Calculated properties

YAl2 [Fd-3m], neutral Al vacancy, 24-atom cell by WC → mean density of states in a window of roughly ±0.4 eV centred on E_F 0.628 states/eV per atom
rhombohedral AlMg [R-3m], In_Al defect, 1 in 16 by PBEsol (remark: doubtful: it includes the strain energy of another functional's geometry) → substitution energy -0.17 eV
monoclinic Cd2Mg4O7Zn [Cm] by HSE03 → calculated band gap 2.52 eV
orthorhombic CNNbTa [Pmm2] by r2SCAN+D3(BJ) → mean density of states in a window of roughly ±0.4 eV centred on E_F 0.497 states/eV per atom
cubic Au [Fm-3m], (111) surface, 21.2 Å film by PBEsol+D3(BJ) → work function Φ 5.31 eV [expt.: work function = 5.3 eV (single crystal, (111) face)]
monoclinic Co3MgO4 [C2/m], (100) surface, 14.3 Å film by PBEsol (remark: not the ground state) → work function Φ 4.11 eV
monoclinic Cd3Os4Si3 [C2/m], neutral Cd_Os defect (next to 5 Cd, 4 Os and 4 Si), 30-atom cell, from the pure elements by PET-MAD-S 1.6 (machine-learned potential) → formation energy E_f 0.12 eV
cubic AlSb [F-43m], neutral Al_Sb defect, 32-atom cell, Al-rich by PBE+D4 (remark: doubtful: it includes the strain energy of another functional's geometry) → formation energy E_f 2.16 eV
zinc-blende AlAs [F-43m] by r2SCAN+D3(BJ) → incompressibility 79 GPa [expt.: bulk modulus = 74.4 GPa (zincblende)]
CuPt-ordered InGaP2 [R3m], (11-20) surface, 4.0 Å film by LDA → CBM depth below vacuum 3.93 eV
SrIr2 [Fd-3m], Ag substituting for Ir, 1 in 16 by vdW-DF-cx → mean density of states in a window of roughly ±0.4 eV centred on E_F 0.832 states/eV per atom
monoclinic FeS2Se2Ti2 [C2/m], (001) surface, 5.2 Å film by PBE (remark: doubtful) → work function Φ 4.88 eV
WIrO4 [P21/c], (001) surface, 5.2 Å film by MACE-MPA-0 (machine-learned potential) → surface energy γ 0.99 J m-2
hexagonal HfN [P63/mmc], (10-10) surface, 8.2 Å film by MS2 → mean density of states in a window of roughly ±0.2 eV centred on E_F 0.343 states/eV per atom
orthorhombic AgAs2CuTe2 [Pmn21], Se_Te defect (next to 3 Ag and 1 As), 1 in 8 by PBE → a-axis lattice constant 4.313 angstrom, length of lattice vector b 12.72 angstrom, unit-cell edge length c 5.958 angstrom, average of the 4 shortest interatomic distances from the doping site 2.593 angstrom, per-atom volume change ΔV/V_0 -1.484 %
monoclinic BaPbS2 [P21/c] by LDA → reciprocal of the direction-averaged inverse hole effective mass 0.259 mₑ
hexagonal HfZr5 [P6/mmm] by PET-OMAD-S (machine-learned potential) → formation enthalpy -0.02 eV per atom
α-Al2O3 [R-3c], (0001) surface, 6.5 Å film by r2SCAN+D4 → ionization potential 7.45 eV
PtSe2, neutral Pt-on-Se antisite in a sheet, 36-atom cell, Pt-rich by PBEsol → formation energy E_f 1.70 eV
orthorhombic MgP2Si [Pna21] by PBE → calculated band gap 1.83 eV [expt.: MgP2Si (chalcopyrite, I-42d): band gap = 2.03 eV (298 K, pseudodirect, E perpendicular to c, photoconductivity)]
monoclinic Ag2CeSe4Y [C2/m], (100) surface, 18.5 Å film by PBEsol → surface energy γ 0.21 J m-2
orthorhombic Ni3Ta, Hf_Ta defect, 1 in 8 by PBE → mean density of states in a window of roughly ±0.4 eV centred on E_F 0.635 states/eV per atom
NaCl-type ClCs, (001) surface, 7.1 Å film by r2SCAN → CBM depth below vacuum 0.64 eV
rhombohedral C4HfTa3 [R-3m], N_C defect (next to 2 Hf and 4 Ta), under +3% of biaxial strain in the (111) plane, 1 in 16 by PET-OMat-S (machine-learned potential) → substitution energy -1.18 eV
Ti2CrN3 [Immm], (010) surface, 8.4 Å film by PBE → net spin moment 0.39 μ_B/atom
tetragonal Cu4RbS3 [P4/mmm], Te_S defect (8-fold site), 1 in 12 by PBEsol (remark: doubtful) → mean density of states in a window of roughly ±0.4 eV centred on E_F 0.391 states/eV per atom
Na3Ta2SbO9 [P-3m1] by LDA → ρ 6.435 g/cm³, average nearest-neighbor distance ⟨d_NN⟩ 2.114 angstrom, a-axis lattice constant 5.534 angstrom, unit-cell edge length c 6.778 angstrom, mean separation ⟨d⟩ between tantalum and its 6 closest neighbors 1.958 angstrom, mean separation ⟨d⟩ between antimony and its 6 closest neighbors 1.953 angstrom
tetragonal ordered AlSb0.5As0.5 [P-4m2], neutral Li_i defect, 32-atom cell by PBE → maximum displacement of a host atom from its unrelaxed position 0.119 angstrom
cubic Na2S [Fm-3m], (110) surface, 11.3 Å film by PBE+D3(BJ) → ionization potential 4.61 eV
alpha-quartz SiO2 [P3121], (0001) surface, 7.3 Å film by PBE → CBM depth below vacuum 4.78 eV [expt.: SiO2 (amorphous): electron affinity = 0.9 eV (298 K)]
ZnCdGeSiO6 [R3] by LDA → average electron effective mass 0.25 mₑ
hexagonal B3Ru2 [P63/mmc] by PBE → mean density of states in a window of roughly ±0.2 eV centred on E_F 0.205 states/eV per atom